r2SCAN + SOC + a Boltzmann size-effect model gives LiPtGa₂ (space group Fm3̄m, cubic) (Fuchs–Sondheimer p = 0, no grain-boundary scattering, averaged over orientations) (remark: not checked against measurements; its bulk resistivity comes from a calculation that missed its lab check) a square-wire resistivity at 295 K (5 nm wide) of 35.6 μΩ cm, a square-wire resistivity at 295 K (10 nm wide) of 23.7 μΩ cm, a square-wire resistivity at 295 K (20 nm wide) of 17.8 μΩ cm and a square-wire resistivity at 295 K (50 nm wide) of 14.3 μΩ cm.
r2SCAN + a Boltzmann size-effect model predicts that YCo₂Si₂ (space group I4/mmm, tetragonal) (single-crystalline, (101) top surface, I ∥ [010], specularity parameter p = 0 at all surfaces) (remark: not checked against measurements; its bulk resistivity comes from a calculation that missed its lab check) has a square-wire resistivity at 295 K (5 nm wide) of 54.7 μΩ cm, a square-wire resistivity at 295 K (10 nm wide) of 36.1 μΩ cm and a square-wire resistivity at 295 K (20 nm wide) of 26.2 μΩ cm.